DFT results

Calculations on a Co4Fe5(110) slab (space group I4/mmm) (11.9 Å film) with DFT-PBEsol yield a D(E) averaged from about 0.2 eV below to about 0.2 eV above EF of 0.825 states/eV per atom, a DOS spin polarization near EF of -56.76 % and a largest single-site spin moment (m_max) of 2.772 μB.